DFT results

formula, symmetry, case, theory, remark, result
cubic ZrNi4Ga, F-43m, "Pb at the Ga position, 1 in every 4 substituted", LDA, doubtful: it includes the strain energy of another functional's geometry, substitution energy E_sub 1.38 eV
tetragonal SrLa3Zn2, P4/mmm, "Al at the Zn position, 1 in every 8 substituted", r2SCAN, -, lattice constant a 3.868 Å; c 13.32 Å; mean dopant-site bond length (CN = 13) 3.440 Å; change in average atomic volume 0.313 %
(11-20) hexagonal KLiS surface, P6_3/mmc, t_film = 10.4 Å, HSE06, -, mean nearest-neighbour distance 2.564 Å; distance between the top and bottom atomic planes of the slab 8.657 Å; shortest interatomic distance 2.205 Å
InTe, Fm-3m, -, r2SCAN, doubtful, DOS near EF (about ±0.4 eV) 0.476 states/eV per atom